According to collision-limit rate theory on ωB97M-V//ωB97X-D3(BJ), the gas-phase protolysis Co(tmeda)Cl2 + HCOOH → Co(tmeda)(HCOO)Cl + HCl (tmeda: tetramethylethylenediamine) (remark: this method missed its lab check on rates; no saddle was found, and the real rate may be far lower; a second search found a slower path, over a saddle) has a log10 of an upper bound on the fraction of collisions that lead to reaction at 100 °C in the high-pressure limit of -5.2, a log10 of an upper bound on the fraction of collisions that lead to reaction at 200 °C in the high-pressure limit of -4.4, a log10 of an upper bound on the fraction of collisions that lead to reaction at 300 °C in the high-pressure limit of -3.9 and a log10 of an upper bound on the fraction of collisions that lead to reaction at 400 °C in the high-pressure limit of -3.5.
At the collision-limit rate theory on ωB97M-V//ωB97X-D3(BJ) level, the gas-phase protolysis InF3 + CH3OH → In(CH3O)F2 + HF (remark: this method missed its lab check on rates; no saddle was found, and the real rate may be far lower) shows a log10 of an upper bound on the fraction of collisions that lead to reaction at 100 °C in the high-pressure limit of -3.4, a log10 of an upper bound on the fraction of collisions that lead to reaction at 200 °C in the high-pressure limit of -2.8, a log10 of an upper bound on the fraction of collisions that lead to reaction at 300 °C in the high-pressure limit of -2.3 and a log10 of an upper bound on the fraction of collisions that lead to reaction at 400 °C in the high-pressure limit of -2.0.
According to collision-limit rate theory on ωB97M-V//ωB97X-D3(BJ), the gas-phase formation of YHCl₂ and AlH₂Cl from YCl₃ and AlH₃ via ligand exchange (remark: not checked against measurements; no saddle was found, and the real rate may be far lower; the pair may be trapped as a complex) has a log10 of an upper bound on the fraction of collisions that lead to reaction at 100 °C in the high-pressure limit of -7.8, a log10 of an upper bound on the fraction of collisions that lead to reaction at 200 °C in the high-pressure limit of -5.8, a log10 of an upper bound on the fraction of collisions that lead to reaction at 300 °C in the high-pressure limit of -4.5 and a log10 of an upper bound on the fraction of collisions that lead to reaction at 400 °C in the high-pressure limit of -3.6.
At the collision-limit rate theory on ωB97M-V//ωB97X-D3(BJ) level, the gas-phase ligand exchange TiCl4 + AlI3 → TiCl3I + AlClI2 (remark: not checked against measurements; no saddle was found, and the real rate may be far lower) shows a log10 of an upper bound on the fraction of collisions that lead to reaction at 100 °C in the high-pressure limit of -0.1, a log10 of an upper bound on the fraction of collisions that lead to reaction at 200 °C in the high-pressure limit of -0.1, a log10 of an upper bound on the fraction of collisions that lead to reaction at 300 °C in the high-pressure limit of -0.1 and a log10 of an upper bound on the fraction of collisions that lead to reaction at 400 °C in the high-pressure limit of -0.1.
At the collision-limit rate theory on ωB97M-V//ωB97X-D3(BJ) level, the gas-phase formation of MoOClF₃ and Al(CH₃)₂F from MoOF₄ and Al(CH₃)₂Cl via ligand exchange (remark: not checked against measurements; no saddle was found, and the real rate may be far lower) shows a log10 of an upper bound on the fraction of collisions that lead to reaction at 100 °C in the high-pressure limit of -0.1, a log10 of an upper bound on the fraction of collisions that lead to reaction at 200 °C in the high-pressure limit of -0.1, a log10 of an upper bound on the fraction of collisions that lead to reaction at 300 °C in the high-pressure limit of -0.1 and a log10 of an upper bound on the fraction of collisions that lead to reaction at 400 °C in the high-pressure limit of -0.1.
According to ωB97M-V//ωB97X-D3(BJ), the gas-phase reaction Al(CH3CH(CH3)O)(CH3)2 + Si(OH)(CH3)(OSiH3)2 → Al(OSi(CH3)(OSiH3)2)(CH3)2 + CH3CH(CH3)OH (second reactant: a molecular model of a silanol beside a methyl; surface modeled: a low-k organosilicate) (remark: not checked against measurements; no saddle was found, and the real rate may be far lower; the pair has a much lower bound form, so the molecule may stay on the site instead) has a log10 of an upper bound on the fraction of collisions that lead to reaction at 400 °C in the high-pressure limit of -0.1.
According to collision-limit rate theory on ωB97M-V//ωB97X-D3(BJ), the gas-phase formation of TiHBr₃ and BH₂Br from TiBr₄ and BH₃ via ligand exchange (remark: not checked against measurements; no saddle was found, and the real rate may be far lower) has a log10 of an upper bound on the fraction of collisions that lead to reaction at 100 °C in the high-pressure limit of -8.7, a log10 of an upper bound on the fraction of collisions that lead to reaction at 200 °C in the high-pressure limit of -6.5, a log10 of an upper bound on the fraction of collisions that lead to reaction at 300 °C in the high-pressure limit of -5.1 and a log10 of an upper bound on the fraction of collisions that lead to reaction at 400 °C in the high-pressure limit of -4.0.
According to collision-limit rate theory on ωB97M-V//ωB97X-D3(BJ), the gas-phase metathesis [CoCl₂(tmeda)] + BH₃ → [CoHCl(tmeda)] + BH₂Cl (tmeda: tetramethylethylenediamine) (remark: not checked against measurements; no saddle was found, and the real rate may be far lower) has a log10 of an upper bound on the fraction of collisions that lead to reaction at 100 °C in the high-pressure limit of -10.4, a log10 of an upper bound on the fraction of collisions that lead to reaction at 200 °C in the high-pressure limit of -7.9, a log10 of an upper bound on the fraction of collisions that lead to reaction at 300 °C in the high-pressure limit of -6.3 and a log10 of an upper bound on the fraction of collisions that lead to reaction at 400 °C in the high-pressure limit of -5.2.
At the collision-limit rate theory on ωB97M-V//ωB97X-D3(BJ) level, the gas-phase formation of MoO₂BrCl and AlBrCl₂ from MoO₂Br₂ and AlCl₃ via ligand exchange (remark: not checked against measurements; no saddle was found, and the real rate may be far lower) shows a log10 of an upper bound on the fraction of collisions that lead to reaction at 100 °C in the high-pressure limit of -0.3, a log10 of an upper bound on the fraction of collisions that lead to reaction at 200 °C in the high-pressure limit of -0.2, a log10 of an upper bound on the fraction of collisions that lead to reaction at 300 °C in the high-pressure limit of -0.2 and a log10 of an upper bound on the fraction of collisions that lead to reaction at 400 °C in the high-pressure limit of -0.2.
According to collision-limit rate theory on ωB97M-V//ωB97X-D3(BJ), the gas-phase formation of NbH(CH₃)₃Cl and BH₂Cl from Nb(CH₃)₃Cl₂ and BH₃ via ligand exchange (remark: not checked against measurements; no saddle was found, and the real rate may be far lower; the pair may be trapped as a complex) has a log10 of an upper bound on the fraction of collisions that lead to reaction at 100 °C in the high-pressure limit of -7.7, a log10 of an upper bound on the fraction of collisions that lead to reaction at 200 °C in the high-pressure limit of -5.7, a log10 of an upper bound on the fraction of collisions that lead to reaction at 300 °C in the high-pressure limit of -4.4 and a log10 of an upper bound on the fraction of collisions that lead to reaction at 400 °C in the high-pressure limit of -3.5.
At the collision-limit rate theory on ωB97M-V//ωB97X-D3(BJ) level, the gas-phase reaction ScBr₃ + HI → ScBr₂I + HBr (remark: this method missed its lab check on rates; no saddle was found, and the real rate may be far lower) shows a log10 of an upper bound on the fraction of collisions that lead to reaction at 100 °C in the high-pressure limit of -1.5, a log10 of an upper bound on the fraction of collisions that lead to reaction at 200 °C in the high-pressure limit of -1.1, a log10 of an upper bound on the fraction of collisions that lead to reaction at 300 °C in the high-pressure limit of -0.8 and a log10 of an upper bound on the fraction of collisions that lead to reaction at 400 °C in the high-pressure limit of -0.7.
According to collision-limit rate theory on ωB97M-V//ωB97X-D3(BJ), the gas-phase ligand exchange Ni(tmeda)Cl2 + AlH(CH3)2 → NiH(tmeda)Cl + Al(CH3)2Cl (tmeda: tetramethylethylenediamine) (remark: not checked against measurements; no saddle was found, and the real rate may be far lower; a ground state's spin is unsure) has a log10 of an upper bound on the fraction of collisions that lead to reaction at 200 °C in the high-pressure limit of -0.1, a log10 of an upper bound on the fraction of collisions that lead to reaction at 300 °C in the high-pressure limit of -0.1 and a log10 of an upper bound on the fraction of collisions that lead to reaction at 400 °C in the high-pressure limit of -0.1.
At the collision-limit rate theory on ωB97M-V//ωB97X-D3(BJ) level, the gas-phase formation of IrCl(CO)₃ and Al(CH₂CHCH₂)Cl₂ from Ir(CH₂CHCH₂)(CO)₃ and AlCl₃ via ligand exchange (remark: not checked against measurements; no saddle was found, and the real rate may be far lower; one step's saddle wasn't found in DFT) shows a log10 of an upper bound on the fraction of collisions that lead to reaction at 100 °C in the high-pressure limit of -9.1, a log10 of an upper bound on the fraction of collisions that lead to reaction at 200 °C in the high-pressure limit of -6.8, a log10 of an upper bound on the fraction of collisions that lead to reaction at 300 °C in the high-pressure limit of -5.3 and a log10 of an upper bound on the fraction of collisions that lead to reaction at 400 °C in the high-pressure limit of -4.3.
According to collision-limit rate theory on ωB97M-V//ωB97X-D3(BJ), the gas-phase reaction Al(CH₃)₂Cl + CH₃OH → Al(CH₃O)(CH₃)₂ + HCl (remark: this method missed its lab check on rates; no saddle was found, and the real rate may be far lower) has a log10 of an upper bound on the fraction of collisions that lead to reaction at 100 °C in the high-pressure limit of -4.8, a log10 of an upper bound on the fraction of collisions that lead to reaction at 200 °C in the high-pressure limit of -4.0, a log10 of an upper bound on the fraction of collisions that lead to reaction at 300 °C in the high-pressure limit of -3.5 and a log10 of an upper bound on the fraction of collisions that lead to reaction at 400 °C in the high-pressure limit of -3.1.
At the collision-limit rate theory on ωB97M-V//ωB97X-D3(BJ) level, the gas-phase ligand exchange NbBr5 + AlCl3 → NbBr4Cl + AlBrCl2 (remark: not checked against measurements; no saddle was found, and the real rate may be far lower) shows a log10 of an upper bound on the fraction of collisions that lead to reaction at 100 °C in the high-pressure limit of -0.1, a log10 of an upper bound on the fraction of collisions that lead to reaction at 200 °C in the high-pressure limit of -0.1, a log10 of an upper bound on the fraction of collisions that lead to reaction at 300 °C in the high-pressure limit of -0.1 and a log10 of an upper bound on the fraction of collisions that lead to reaction at 400 °C in the high-pressure limit of -0.1.
According to collision-limit rate theory on ωB97M-V//ωB97X-D3(BJ), the gas-phase protolysis AlF3 + CH3CH(CH3)OH → Al(CH3CH(CH3)O)F2 + HF (remark: this method missed its lab check on rates; no saddle was found, and the real rate may be far lower; the pair may be trapped as a complex) has a log10 of an upper bound on the fraction of collisions that lead to reaction at 100 °C in the high-pressure limit of -6.3, a log10 of an upper bound on the fraction of collisions that lead to reaction at 200 °C in the high-pressure limit of -5.2, a log10 of an upper bound on the fraction of collisions that lead to reaction at 300 °C in the high-pressure limit of -4.6 and a log10 of an upper bound on the fraction of collisions that lead to reaction at 400 °C in the high-pressure limit of -4.1.
At the collision-limit rate theory on ωB97M-V//ωB97X-D3(BJ) level, the gas-phase ligand exchange CuI + Zn(C2H5)2 → Cu(C2H5) + Zn(C2H5)I (remark: not checked against measurements; no saddle was found, and the real rate may be far lower) shows a log10 of an upper bound on the fraction of collisions that lead to reaction at 100 °C in the high-pressure limit of -0.9, a log10 of an upper bound on the fraction of collisions that lead to reaction at 200 °C in the high-pressure limit of -0.7, a log10 of an upper bound on the fraction of collisions that lead to reaction at 300 °C in the high-pressure limit of -0.5 and a log10 of an upper bound on the fraction of collisions that lead to reaction at 400 °C in the high-pressure limit of -0.4.
At the collision-limit rate theory on ωB97M-V//ωB97X-D3(BJ) level, the gas-phase formation of ScHBr₂ and SiH₃SiH₂Br from ScBr₃ and Si₂H₆ via ligand exchange (remark: not checked against measurements; no saddle was found, and the real rate may be far lower) shows a log10 of an upper bound on the fraction of collisions that lead to reaction at 100 °C in the high-pressure limit of -16.7, a log10 of an upper bound on the fraction of collisions that lead to reaction at 200 °C in the high-pressure limit of -12.8, a log10 of an upper bound on the fraction of collisions that lead to reaction at 300 °C in the high-pressure limit of -10.2 and a log10 of an upper bound on the fraction of collisions that lead to reaction at 400 °C in the high-pressure limit of -8.4.
At the collision-limit rate theory on ωB97M-V//ωB97X-D3(BJ) level, the gas-phase reaction ZrCl₄ + HCOOH → Zr(HCOO)Cl₃ + HCl (remark: this method missed its lab check on rates; no saddle was found, and the real rate may be far lower) shows a log10 of an upper bound on the fraction of collisions that lead to reaction at 100 °C in the high-pressure limit of -0.3, a log10 of an upper bound on the fraction of collisions that lead to reaction at 200 °C in the high-pressure limit of -0.4, a log10 of an upper bound on the fraction of collisions that lead to reaction at 300 °C in the high-pressure limit of -0.4 and a log10 of an upper bound on the fraction of collisions that lead to reaction at 400 °C in the high-pressure limit of -0.4.
At the collision-limit rate theory on ωB97M-V//ωB97X-D3(BJ) level, the formation of Sc(SiClF₂)Cl₂ from ScCl₃ and SiF₂ via gas-phase insertion (remark: this method missed its lab check on rates; no saddle was found, and the real rate may be far lower; one step's saddle wasn't found in DFT; may be far slower at low pressure; the bond is only partly broken in the product) shows a log10 of an upper bound on the fraction of collisions that lead to reaction at 400 °C in the high-pressure limit of -0.2.
According to collision-limit rate theory on ωB97M-V//ωB97X-D3(BJ), the abstraction reaction BCl₃ + H → BCl₂ + HCl in the gas phase (remark: no saddle was found, and the real rate may be far lower) has a log10 of an upper bound on the fraction of collisions that lead to reaction at 100 °C in the high-pressure limit of -8.3, a log10 of an upper bound on the fraction of collisions that lead to reaction at 200 °C in the high-pressure limit of -6.1, a log10 of an upper bound on the fraction of collisions that lead to reaction at 300 °C in the high-pressure limit of -4.7 and a log10 of an upper bound on the fraction of collisions that lead to reaction at 400 °C in the high-pressure limit of -3.8.
According to collision-limit rate theory on ωB97M-V//ωB97X-D3(BJ), the gas-phase formation of WH(O)₂Cl and BH₂Cl from WO₂Cl₂ and BH₃ via ligand exchange (remark: not checked against measurements; no saddle was found, and the real rate may be far lower) has a log10 of an upper bound on the fraction of collisions that lead to reaction at 100 °C in the high-pressure limit of -2.3, a log10 of an upper bound on the fraction of collisions that lead to reaction at 200 °C in the high-pressure limit of -1.6, a log10 of an upper bound on the fraction of collisions that lead to reaction at 300 °C in the high-pressure limit of -1.2 and a log10 of an upper bound on the fraction of collisions that lead to reaction at 400 °C in the high-pressure limit of -0.9.
According to collision-limit rate theory on ωB97M-V//ωB97X-D3(BJ), the gas-phase formation of TaBr₄Cl and Al(CH₃)₂Br from TaBr₅ and Al(CH₃)₂Cl via ligand exchange (remark: not checked against measurements; no saddle was found, and the real rate may be far lower) has a log10 of an upper bound on the fraction of collisions that lead to reaction at 100 °C in the high-pressure limit of -0.1, a log10 of an upper bound on the fraction of collisions that lead to reaction at 200 °C in the high-pressure limit of -0.1, a log10 of an upper bound on the fraction of collisions that lead to reaction at 300 °C in the high-pressure limit of -0.1 and a log10 of an upper bound on the fraction of collisions that lead to reaction at 400 °C in the high-pressure limit of -0.1.
At the collision-limit rate theory on ωB97M-V//ωB97X-D3(BJ) level, the gas-phase formation of NbHF₄ and BH₂F from NbF₅ and BH₃ via ligand exchange (remark: not checked against measurements; no saddle was found, and the real rate may be far lower) shows a log10 of an upper bound on the fraction of collisions that lead to reaction at 100 °C in the high-pressure limit of -0.4, a log10 of an upper bound on the fraction of collisions that lead to reaction at 200 °C in the high-pressure limit of -0.3, a log10 of an upper bound on the fraction of collisions that lead to reaction at 300 °C in the high-pressure limit of -0.2 and a log10 of an upper bound on the fraction of collisions that lead to reaction at 400 °C in the high-pressure limit of -0.1.
According to collision-limit rate theory on ωB97M-V//ωB97X-D3(BJ), the gas-phase formation of HfHCl₃ and Al(CH₃)₂Cl from HfCl₄ and AlH(CH₃)₂ via ligand exchange (remark: not checked against measurements; no saddle was found, and the real rate may be far lower) has a log10 of an upper bound on the fraction of collisions that lead to reaction at 100 °C in the high-pressure limit of -2.5, a log10 of an upper bound on the fraction of collisions that lead to reaction at 200 °C in the high-pressure limit of -1.8, a log10 of an upper bound on the fraction of collisions that lead to reaction at 300 °C in the high-pressure limit of -1.4 and a log10 of an upper bound on the fraction of collisions that lead to reaction at 400 °C in the high-pressure limit of -1.1.
At the collision-limit rate theory on ωB97M-V//ωB97X-D3(BJ) level, the gas-phase formation of Sc(C₂H₅)Cl₂ and Al(C₂H₅)₂Cl from ScCl₃ and Al(C₂H₅)₃ via ligand exchange (remark: not checked against measurements; no saddle was found, and the real rate may be far lower; the pair may be trapped as a complex) shows a log10 of an upper bound on the fraction of collisions that lead to reaction at 100 °C in the high-pressure limit of -1.9, a log10 of an upper bound on the fraction of collisions that lead to reaction at 200 °C in the high-pressure limit of -1.3, a log10 of an upper bound on the fraction of collisions that lead to reaction at 300 °C in the high-pressure limit of -1.0 and a log10 of an upper bound on the fraction of collisions that lead to reaction at 400 °C in the high-pressure limit of -0.7.
At the collision-limit rate theory on ωB97M-V//ωB97X-D3(BJ) level, the gas-phase metathesis [NiCl₂(tmeda)] + BH₃ → [NiHCl(tmeda)] + BH₂Cl (tmeda: tetramethylethylenediamine) (remark: not checked against measurements; no saddle was found, and the real rate may be far lower; a ground state's spin is unsure) shows a log10 of an upper bound on the fraction of collisions that lead to reaction at 100 °C in the high-pressure limit of -8.7, a log10 of an upper bound on the fraction of collisions that lead to reaction at 200 °C in the high-pressure limit of -6.7, a log10 of an upper bound on the fraction of collisions that lead to reaction at 300 °C in the high-pressure limit of -5.3 and a log10 of an upper bound on the fraction of collisions that lead to reaction at 400 °C in the high-pressure limit of -4.4.
According to collision-limit rate theory on ωB97M-V//ωB97X-D3(BJ), the gas-phase oxidative addition CoCp(CO) + HCl → CoHCpCl(CO) (remark: this method missed its lab check on rates; no saddle was found, and the real rate may be far lower; a species has a lower, rearranged form; one step's saddle wasn't found in DFT; needs a change of spin, so may be far slower; may be far slower at low pressure) has a log10 of an upper bound on the reaction probability per collision (200 °C, singlet path, high-pressure limit) of -0.2, a log10 of an upper bound on the reaction probability per collision (300 °C, singlet path, high-pressure limit) of -0.7 and a log10 of an upper bound on the reaction probability per collision (400 °C, singlet path, high-pressure limit) of -1.2.
According to collision-limit rate theory on ωB97M-V//ωB97X-D3(BJ), the gas-phase formation of MoBr₃Cl and Al(CH₃)₂Br from MoBr₄ and Al(CH₃)₂Cl via ligand exchange (remark: not checked against measurements; no saddle was found, and the real rate may be far lower) has a log10 of an upper bound on the fraction of collisions that lead to reaction at 100 °C in the high-pressure limit of -0.5, a log10 of an upper bound on the fraction of collisions that lead to reaction at 200 °C in the high-pressure limit of -0.3, a log10 of an upper bound on the fraction of collisions that lead to reaction at 300 °C in the high-pressure limit of -0.3 and a log10 of an upper bound on the fraction of collisions that lead to reaction at 400 °C in the high-pressure limit of -0.2.
At the collision-limit rate theory on ωB97M-V//ωB97X-D3(BJ) level, the gas-phase protolysis CuCl + CH3CH(CH3)OH → Cu(CH3CH(CH3)O) + HCl (remark: this method missed its lab check on rates; no saddle was found, and the real rate may be far lower; the pair may be trapped as a complex) shows a log10 of an upper bound on the fraction of collisions that lead to reaction at 100 °C in the high-pressure limit of -17.8, a log10 of an upper bound on the fraction of collisions that lead to reaction at 200 °C in the high-pressure limit of -14.3, a log10 of an upper bound on the fraction of collisions that lead to reaction at 300 °C in the high-pressure limit of -11.9 and a log10 of an upper bound on the fraction of collisions that lead to reaction at 400 °C in the high-pressure limit of -10.3.
At the collision-limit rate theory on ωB97M-V//ωB97X-D3(BJ) level, the gas-phase protolysis ScCl3 + HN(CH3)2 → Sc(N(CH3)2)Cl2 + HCl (remark: this method missed its lab check on rates; no saddle was found, and the real rate may be far lower; the pair may be trapped as a complex) shows a log10 of an upper bound on the fraction of collisions that lead to reaction at 100 °C in the high-pressure limit of -11.9, a log10 of an upper bound on the fraction of collisions that lead to reaction at 200 °C in the high-pressure limit of -9.6, a log10 of an upper bound on the fraction of collisions that lead to reaction at 300 °C in the high-pressure limit of -8.0 and a log10 of an upper bound on the fraction of collisions that lead to reaction at 400 °C in the high-pressure limit of -7.0.
At the collision-limit rate theory on ωB97M-V//ωB97X-D3(BJ) level, the gas-phase ligand exchange NbBr5 + Al(CH3)2Cl → NbBr4Cl + Al(CH3)2Br (remark: not checked against measurements; no saddle was found, and the real rate may be far lower) shows a log10 of an upper bound on the fraction of collisions that lead to reaction at 100 °C in the high-pressure limit of -0.2, a log10 of an upper bound on the fraction of collisions that lead to reaction at 200 °C in the high-pressure limit of -0.2, a log10 of an upper bound on the fraction of collisions that lead to reaction at 300 °C in the high-pressure limit of -0.2 and a log10 of an upper bound on the fraction of collisions that lead to reaction at 400 °C in the high-pressure limit of -0.2.